DFT results

compound  symmetry  case  theory  conduction band minimum below the vacuum level [eV]
Cs3CoCl5  I4/mcm, #140  (100)-oriented surface, terminated by Cs over 2 Cl, from the bulk band edges  DFT-HSE06  1.97